Calculated properties

With r²SCAN, we obtain for an O atom (bonded to 2 In and 1 Zn; 2.79 Å from the defect) at interstitial H (charge -1; as H on metal; nearest metals Zn at 1.6 Å, Zn at 1.7 Å, In at 2.6 Å, In at 2.7 Å and In at 3.5 Å) in amorphous indium gallium zinc oxide with an atomic ratio of In:Ga:Zn = 3:1:1 (remark: not checked against measurements; a learned potential made the glass; usually not the lowest form at this charge; includes a lasting rearrangement of the glass; without the cell's charged background, about 0.2 eV higher per unit of positive charge; with the core hole its sign may differ) a ΔE_B(O 1s, initial state) with respect to the pristine-film O average of -0.17 eV and an initial-state contribution to the O 1s binding energy shift, referenced to the same atom with no defect present of -0.06 eV.
With CCSD(T)//ωB97X-D3(BJ), we obtain for the gas-phase dissociative electron attachment e⁻ + MeNH2 → CH2NH2⁻ + H (parent molecule: methylamine) (remark: not checked against measurements) a thermochemical reaction threshold ΔE(0 K) of 4.44 eV.
With transition-state theory on optB88-vdW//r²SCAN+rVV10 (no better than guessing on published processes), we obtain for the initial uptake of (benzene)(1,3-cyclohexadiene)ruthenium after the inhibitor acetylacetone (enol) (100 Pa; a full layer wherever it stays) on pair of bare Ru(0001) and, as its reference, amorphous SiO₂ with 4.1 OH/nm² (precursor partial pressure 10 Pa) (remark: r2SCAN+rVV10 missed its lab check on sticking probabilities; first steps on ideal surfaces, not a film's selectivity; one patch of a glass that a learned potential made; the limits are for a further step that takes 1 s or no time; the slab has a lower form; this approach missed its lab check on selectivity; uptake on Ru(0001) may be too high; uptake on SiO2 may be too low) a lower bound on log10 of the ratio of uptake rates, Ru(0001) to SiO₂, at 150 °C of -4.9, a lower bound on log10 of the ratio of uptake rates, Ru(0001) to SiO₂, at 250 °C of -4.4, a lower bound on log10 of the ratio of uptake rates, Ru(0001) to SiO₂, at 350 °C of -3.7, an upper estimate of log10 of the uptake rate on Ru(0001) relative to SiO₂ at 150 °C of -3.8, an upper estimate of log10 of the uptake rate on Ru(0001) relative to SiO₂ at 250 °C of -0.4 and an upper estimate of log10 of the uptake rate on Ru(0001) relative to SiO₂ at 350 °C of 1.9.
Calculations on an isolated pair of neutral Mg and Lu atoms (lowest electronic state found, relative to the separate atoms) with scalar-relativistic r²SCAN (remark: not checked against measurements) yield an interatomic potential at 1.2 Å of 48.02 eV, an interatomic potential at 1.3 Å of 32.91 eV, an interatomic potential at 1.4 Å of 22.84 eV, an interatomic potential at 1.5 Å of 16.10 eV, an interatomic potential at 1.6 Å of 11.58 eV and an interatomic potential at 1.8 Å of 6.269 eV.
With ωB97M-V//ωB97X-D3(BJ), we obtain for the dissociation of gaseous ZrF(OH)₃⁺ into Zr(OH)₃ and F⁺ (remark: not checked against measurements) a fragmentation energy at 0 K of 13.33 eV.
Calculations on an F atom (in F3Si; bonded to Si; one of 3 alike) of reacted SiF4 (split into F3Si (on O) and F (on Mo)) on Mo(110), with half a layer of O in threefold hollows (2×1) (coverage 0.89 per nm²) with r²SCAN on r²SCAN+rVV10 geometries (remark: other products may be lower) yield a Bader charge on F in the ground state of -0.82 e, a QTAIM charge of F in the presence of the core hole, including the hole's charge of -0.02 e, a number of electrons gained by the adsorbate on core-hole formation from Bader analysis, which overestimates the charge transfer of 0.25 and a CLS_max − CLS_min for F 1s over like atoms (initial state) of 0.08 eV.
With r²SCAN, we obtain for an O-on-N antisite defect in sinoite (disilicon dinitride oxide) (charge state -1) (remark: the vacancy's electrons may be shared out unevenly) a 2-atom average of the N net atomic charge (Bader) at 2.7 Å from the defect center of -2.31 e, a net Bader charge of one oxygen atom located 2.9 Å from the centre of the defect of -1.62 e, a 2-atom average of the N net atomic charge (Bader) at 3.1 Å from the defect center of -2.29 e, a net Bader charge of one nitrogen atom located 3.3 Å from the centre of the defect of -2.29 e, a net Bader charge of one silicon atom located 3.3 Å from the centre of the defect of 3.11 e and a net Bader charge of one oxygen atom located 3.4 Å from the centre of the defect of -1.65 e.
With LAK on r²SCAN geometries, we obtain for an O atom (neighbours Ga at 1.90 Å (which has 3 O), In at 2.19 Å (6 O), In at 2.20 Å (6 O), Zn at 2.42 Å (6 O); 3.03 Å from the defect) at an O vacancy (charge +1; the missing O was bonded to 3 In and 1 Ga; nearest metals Ga at 1.8 Å, In at 2.4 Å, In at 2.4 Å, In at 2.5 Å and Ga at 3.6 Å) in amorphous In-Ga-Zn oxide (In:Ga:Zn = 2:1:2) (remark: a learned potential made the glass; this form is never the stable one in HSE06) a N_s↑ − N_s↓ in the atom's PAW sphere of 0.004 electrons and a p-orbital spin population in the atom's PAW sphere of 0.053 electrons.
Calculations on an O atom (bonded to 4 Zn; to 5 Zn without the defect; 2.78 Å from the defect) at interstitial H (charge -1; as a hydroxyl; nearest metals Ga at 2.4 Å, Zn at 2.5 Å, Ga at 2.7 Å, In at 2.9 Å and Zn at 3.0 Å) in low-density amorphous InGaZnO₄ (5.53 g/cm³) with HSE06 on r²SCAN geometries (remark: such values missed their lab check; a learned potential made the glass; metals trap two of the electrons, and in HSE06 such forms are almost never as stable as charge +1; includes a lasting rearrangement of the glass) yield an electric quadrupole coupling constant C_Q of the O-17 nucleus of -2.82 MHz.
With harmonic transition-state theory on optB88-vdW//rev-vdW-DF2, we obtain for the reaction AlH(CH3)I* → AlH(CH3)* + I* on Al-terminated Al3Ta(110) (remark: the same calculation in rev-vdW-DF2 missed its lab check on barriers) a lg(k_fwd/s⁻¹) at 200 °C of 8.3, a lg(k_fwd/s⁻¹) at 300 °C of 9.0, a lg(k_fwd/s⁻¹) at 400 °C of 9.4, a 300 °C reverse rate constant per site at unit coverages, log10(k/s⁻¹) of 11.2 and a common logarithm of the reaction probability per molecule striking the surface from the gas at 300 °C of 0.0.
With harmonic transition-state theory on RPBE//rev-vdW-DF2, we obtain for the reaction C2H4* → CH2CH* + H* on Cu(111) (remark: the reactant is unbound in this method, so this means little) a lg(k_fwd/s⁻¹) at 200 °C of -2.3, a lg(k_fwd/s⁻¹) at 300 °C of 0.3 and a lg(k_fwd/s⁻¹) at 400 °C of 2.2.
With HSE06 at r²SCAN's lattice, we obtain for a defect pair of a vacancy on the O sublattice and a H interstitial in ordered Hf₀.₅Zr₀.₅O₂ in Pc (polar orthorhombic phase, Hf and Zr in alternate (001) planes, charge -3, at a 3-fold site of O, C1 symmetry, local vibrational mode: the highest of 3) a harmonic wavenumber for a supercell of 96 lattice sites with single-k-point sampling of 1590 1/cm.
Calculations on the reaction Ru(dmbd)* → Ru(CH3C(CH)C(CH2)CH3)* + H* on Ru(10-15) (dmbd: 2,3-dimethylbutadiene) with harmonic transition-state theory on optB88-vdW//rev-vdW-DF2 (remark: the same calculation in rev-vdW-DF2 missed its lab check on barriers) yield a lg(k_fwd/s⁻¹) at 200 °C of 6.6, a lg(k_fwd/s⁻¹) at 300 °C of 7.8, a lg(k_fwd/s⁻¹) at 400 °C of 8.7 and a 300 °C reverse rate constant per site at unit coverages, log10(k/s⁻¹) of 5.7.
Calculations on gaseous nPrCHO (name: butanal) with binary-encounter-Bethe (BEB) theory on Hartree-Fock orbitals with an ωB97M-V threshold (remark: not checked against measurements) yield a Maxwellian electron-impact ionization rate coefficient at T_e = 2 eV of 1.5e-16 m³/s, a Maxwellian electron-impact ionization rate coefficient at T_e = 3 eV of 1.4e-15 m³/s, a Maxwellian electron-impact ionization rate coefficient at T_e = 5 eV of 1.1e-14 m³/s and a Maxwellian electron-impact ionization rate coefficient at T_e = 10 eV of 6.5e-14 m³/s.
Calculations on Ag incorporated on the Si sublattice in 4H-carborundum (Wyckoff 2b site, 4-fold coordinated by C, mean neighbour distance 1.89 Å) with r²SCAN yield an Ag–C nearest-neighbour bond length for charge -3 of 2.16 angstrom and an off-center displacement of Ag (charge state -3) of 0.00 angstrom.
Calculations on P incorporated on the C sublattice in silicon carbodiimide nitride (Si₂CN₄) in Aea2 with r²SCAN yield a number of unpaired electrons in the +1 charge state of 0.0, a number of unpaired electrons in the 0 charge state of 1 and a number of unpaired electrons in the -1 charge state of 0.0.
With PBEsol, we obtain for zb-Al₀.₆₇Sc₀.₃₃N:Y with Y on 8.33% of cation sites (σ = 0, single SQS configuration, Al₂₈Sc₁₆Y₄N₄₈) (remark: not checked against measurements) a relative energy with respect to the wurtzite phase of 127.9 meV per formula unit.
Calculations on off-center Cl_Ti in Al₂Ti in Cmmm (with lattice parameters ordered a < b) with r²SCAN (remark: not checked against measurements) yield a formation energy relative to the most stable Cl site in the extreme Al-rich limit, where a native defect has zero formation energy of 0.00 eV, a formation energy relative to the most stable Cl site in the extreme Ti-rich limit, where a native defect has zero formation energy of 0.57 eV and a ΔE_f relative to the most stable Cl site (midpoint chemical potentials) of 0.00 eV.
With ωB97X-D3(BJ), we obtain for gaseous InCl3(OH2)⁻ (doublet, in loosely held pieces, anion of: aquatrichloroindium) a shortest d(In–Cl) of 2.417 angstrom and a distance between In and O of 3.937 angstrom.
With optB88-vdW//rev-vdW-DF2, we obtain for Sc(cyclo[CCHCHCHCH]) adsorbed on Al/Sc-terminated Al3Sc(111) precovered with 10.3 N per nm² (surface cell area 1.16 nm²) (remark: the same calculation in rev-vdW-DF2 missed its lab check on clean surfaces; the surface itself rearranges; the layer rearranges into a higher form than its reference, and a lower one may exist; may include a further rebuilding of the surface) a formation energy relative to Sc(s), CH₄(g) and H₂(g) of 2.40 eV and an adsorption energy relative to that on the clean surface (positive = destabilized) of -1.70 eV.
Calculations on the gas-phase reaction InH2F → InH + HF with ωB97M(2)//PBE0-D3(BJ) (remark: not checked against measurements) yield a 298 K reaction enthalpy of 80.1 kJ/mol.
Calculations on a Zn atom (neighbours O at 1.91, 1.97, 2.00 and 2.07 Å; nearest metal Ga at 3.11 Å; 2.37 Å from the defect) at interstitial H (charge +1; as a hydroxyl; nearest metals Zn at 2.4 Å, Zn at 2.4 Å, In at 2.7 Å, In at 3.4 Å and Ga at 3.5 Å) in amorphous indium gallium zinc oxide with an atomic ratio of In:Ga:Zn = 2:2:1 with r²SCAN (remark: such values missed their lab check; a learned potential made the glass) yield a nuclear quadrupole coupling constant C_Q of ⁶⁷Zn of -16.1 MHz and a quadrupolar asymmetry parameter η_Q of 0.61.
Calculations on NH₂(ads) on dehydrated amorphous SiO₂, 1.4 free OH per 100 Å², strained Si exposed (not dissociated, surface concentration 0.69E14 cm-2) with r²SCAN+rVV10 (remark: one small patch, and a learned potential made the glass; the surface is metastable, as it has a lower form) yield a minimum N-Si distance between adsorbate N and surface Si of 1.81 angstrom and a maximum change in N–H bond length upon adsorption of -0.013 angstrom.
Calculations on the aqueous cleavage of the Si-O bond of Si(OH)2(O⁻)-OSiH3 (a cluster model of SiO2 in an alkali) by HF (1 M etchant, 3 more waters treated explicitly, associative channel) with r²SCAN-D4/SMD//B3LYP-D4 (remark: this method missed its lab check) yield a ΔG_RC relative to isolated reactants (T = 25 °C) of -53.0 kJ/mol, a G_rel of the 1st TS (forming Si–F bond, 25 °C, zero at separated reactants) of -29.3 kJ/mol, a ΔG(separated reactants → intermediate adduct) at 25 °C of -36.7 kJ/mol, a relative free energy of TS2 at 25 °C (Si-O cleavage, separated reactants taken as zero) of -8.5 kJ/mol and a relative Gibbs energy of the post-reaction complex (25 °C, separated reactants as zero) of -48.5 kJ/mol.